Task: estimate the DFT-HSE06 result for a vacancy of C next to interstitial H in 4H-SiC (space group P63mc) (in its lowest form at each charge) (remark: not checked against measurements).
Answer: change in defect formation energy at -1.5% volumetric strain under hydrostatic deformation, charge state 0 25 meV, change in defect formation energy at +1.5% volumetric strain under hydrostatic deformation, charge state 0 -34 meV, ΔE_form (-2% biaxial strain, (001) plane, q = 0) -255 meV, ΔE_form (+2% biaxial strain, (001) plane, q = 0) 12 meV, change in defect formation energy at -1% strain under uniaxial stress along [100] for charge state 0, most favorable orientation -164 meV and change in defect formation energy at +1% strain under uniaxial stress along [100] for charge state 0, most favorable orientation -49 meV

Task: estimate the DFT-HSE06 result for a magnesium atom occupying an aluminum lattice site in 2H-AlN (in its lowest form at each charge) (remark: not checked against measurements).
Answer: change in defect formation energy at -1.5% volumetric strain under hydrostatic deformation, charge state -1, Fermi level at the VBM 98 meV, change in defect formation energy at +1.5% volumetric strain under hydrostatic deformation, charge state -1, Fermi level at the VBM -100 meV, change in defect formation energy at -2% biaxial strain in the (001) plane for charge state -1, with the Fermi level at the VBM 400 meV, change in defect formation energy at +2% biaxial strain in the (001) plane for charge state -1, with the Fermi level at the VBM -431 meV, change in defect formation energy at -1% strain under uniaxial stress along [100], charge state -1, Fermi level at the VBM 76 meV and change in defect formation energy at +1% strain under uniaxial stress along [100], charge state -1, Fermi level at the VBM -79 meV

Q: What does DFT-HSE06 give for a gold atom occupying a gallium lattice site in beta-Ga2O3 (space group No. 12) (in its lowest form at each charge) (remark: not checked against measurements)?
A: The change in defect formation energy at -1.5% volumetric strain under hydrostatic deformation, charge state +2, Fermi level at the VBM is 74 meV, the change in defect formation energy at +1.5% volumetric strain under hydrostatic deformation, charge state +2, Fermi level at the VBM is -75 meV, the change in defect formation energy at -2% biaxial strain in the (001) plane for charge state +2, with the Fermi level at the VBM is 103 meV, the change in defect formation energy at +2% biaxial strain in the (001) plane for charge state +2, with the Fermi level at the VBM is 62 meV, the change in defect formation energy at -1% strain under uniaxial stress along [100], charge state +2, Fermi level at the VBM is -12 meV and the change in defect formation energy at +1% strain under uniaxial stress along [100], charge state +2, Fermi level at the VBM is 14 meV.

Task: estimate the DFT-HSE06 result for C on Si's site next to interstitial H in α-quartz SiO2 (space group P3221) (in its lowest form at each charge) (remark: not checked against measurements).
Answer: change in defect formation energy at -1.5% volumetric strain under hydrostatic deformation, charge state +1, Fermi level at the VBM -55 meV, change in defect formation energy at +1.5% volumetric strain under hydrostatic deformation, charge state +1, Fermi level at the VBM 62 meV, change in defect formation energy at -2% biaxial strain in the (001) plane for charge state +1, with the Fermi level at the VBM -149 meV, change in defect formation energy at +2% biaxial strain in the (001) plane for charge state +1, with the Fermi level at the VBM 179 meV, formation enthalpy change of the defect in charge state +1 with uniaxial loading along [100] to -1% strain, preferred orientation, Fermi energy at the valence-band edge -85 meV and formation enthalpy change of the defect in charge state +1 with uniaxial loading along [100] to +1% strain, preferred orientation, Fermi energy at the valence-band edge 10 meV

Task: estimate the DFT-HSE06 result for a vacant aluminum site in sapphire (Al2O3) (in its lowest form at each charge) (remark: the supercell may bias an open shell's anisotropy; not checked against measurements).
Answer: change in defect formation energy at -1.5% volumetric strain under hydrostatic deformation, charge state -2, Fermi level at the VBM 118 meV, change in defect formation energy at +1.5% volumetric strain under hydrostatic deformation, charge state -2, Fermi level at the VBM -133 meV, change in defect formation energy at -2% biaxial strain in the (001) plane for charge state -2, with the Fermi level at the VBM -59 meV, change in defect formation energy at +2% biaxial strain in the (001) plane for charge state -2, with the Fermi level at the VBM -508 meV, formation enthalpy change of the defect in charge state -2 with uniaxial loading along [100] to -1% strain, preferred orientation, Fermi energy at the valence-band edge -20 meV and formation enthalpy change of the defect in charge state -2 with uniaxial loading along [100] to +1% strain, preferred orientation, Fermi energy at the valence-band edge -98 meV

Q: What does DFT-HSE06 give for a vacant oxygen site in baddeleyite-type HfO2 (in its lowest form at each charge) (remark: the supercell may bias an open shell's anisotropy; not checked against measurements)?
A: The change in defect formation energy at -1.5% volumetric strain under hydrostatic deformation, charge state +1, Fermi level at the VBM is -36 meV, the change in defect formation energy at +1.5% volumetric strain under hydrostatic deformation, charge state +1, Fermi level at the VBM is 20 meV, the change in defect formation energy at -2% biaxial strain in the (001) plane for charge state +1, with the Fermi level at the VBM is -149 meV, the change in defect formation energy at +2% biaxial strain in the (001) plane for charge state +1, with the Fermi level at the VBM is 38 meV, the change in defect formation energy at -1% strain under uniaxial stress along [100], charge state +1, Fermi level at the VBM is -36 meV and the change in defect formation energy at +1% strain under uniaxial stress along [100], charge state +1, Fermi level at the VBM is 31 meV.

Task: estimate the DFT-HSE06 result for a pair made of a fluorine atom occupying a nitrogen lattice site and an arsenic atom occupying a nitrogen lattice site in wurtzite GaN (space group No. 186) (in its lowest form at each charge) (remark: not checked against measurements).
Answer: change in defect formation energy at -1.5% volumetric strain under hydrostatic deformation, charge state 0 425 meV, change in defect formation energy at +1.5% volumetric strain under hydrostatic deformation, charge state 0 -417 meV, ΔE_form (-2% biaxial strain, (001) plane, q = 0) 669 meV, ΔE_form (+2% biaxial strain, (001) plane, q = 0) -724 meV, change in defect formation energy at -1% strain under uniaxial stress along [100] for charge state 0, most favorable orientation 12 meV and change in defect formation energy at +1% strain under uniaxial stress along [100] for charge state 0, most favorable orientation -194 meV

Q: What does DFT-HSE06 give for a pair made of a gallium substitutional and a boron substitutional in diamond cubic Si (space group No. 227) (in its lowest form at each charge)?
A: The change in defect formation energy at -1.5% volumetric strain under hydrostatic deformation, charge state -1, Fermi level at the VBM is -121 meV, the change in defect formation energy at +1.5% volumetric strain under hydrostatic deformation, charge state -1, Fermi level at the VBM is 112 meV, the change in defect formation energy at -2% biaxial strain in the (001) plane, most favorable orientation, charge state -1, Fermi level at the VBM is -347 meV, the change in defect formation energy at +2% biaxial strain in the (001) plane, most favorable orientation, charge state -1, Fermi level at the VBM is -13 meV, the formation enthalpy change of the defect in charge state -1 with uniaxial loading along [110] to -1% strain, preferred orientation, Fermi energy at the valence-band edge is -147 meV and the formation enthalpy change of the defect in charge state -1 with uniaxial loading along [110] to +1% strain, preferred orientation, Fermi energy at the valence-band edge is -12 meV.